Simulation summary

1. Ba₅YTe₆ [C2/m, No. 12]: r²SCAN+rVV10 orbital-resolved DOS at E_F for Ba 5d (eV⁻¹ per Ba atom) 0.41, orbital-resolved DOS at E_F for Y 4d (eV⁻¹ per Y atom) 0.68, orbital-resolved DOS at E_F for Te 5s (eV⁻¹ per Te atom) 0.001, orbital-resolved DOS at E_F for Te 5p (eV⁻¹ per Te atom) 0.029